r²SCAN+D3(BJ) predicts that SiSeS (Pbcm) (Pbcm order with 67% unlike pairs) has a relative energy taking the Pbcm atomic ordering with 33% unlike-species pairs as zero of 1.934 meV/atom.